DFT results

BeP2 (space group #15) by BSE on r2SCAN => linear dichroism at the Be 1s absorption edge 1.37 Mb, BSE core-exciton binding energy of the first Be K-edge peak -2.7 eV
ordered BeGe0.5Si0.5P2 (space group #82) by BSE on r2SCAN => linear dichroism at the Be 1s absorption edge 0.80 Mb, BSE core-exciton binding energy of the first Be K-edge peak -2.5 eV
BBe2F2KO3 (space group #155) by BSE on r2SCAN => linear dichroism at the Be 1s absorption edge 7.21 Mb, BSE core-exciton binding energy of the first Be K-edge peak -0.9 eV
Be2CuGaTe4 (space group #121) by BSE on r2SCAN => linear dichroism at the Be 1s absorption edge 5.30 Mb, BSE core-exciton binding energy of the first Be K-edge peak -0.4 eV
ordered BeGeSb0.5P1.5 (space group #5) by BSE on r2SCAN => linear dichroism at the Be 1s absorption edge 1.48 Mb, BSE core-exciton binding energy of the first Be K-edge peak -2.7 eV